DFT results

1. Cs3I6La (space group P4_2/m, tetragonal): DFT-HSE06 computed band gap 4.23 eV